First-principles data

Nb2Ru3Sn2 [R3m] (+0.75% shear strain between [1-100] and [11-20]) was studied in HSE06, where its mean distance to the nearest neighbour equals 2.654 Å, its shortest distance from Nb to its first shell of neighbours equals 2.648 Å and its longest distance from Nb to its first shell of neighbours equals 3.073 Å.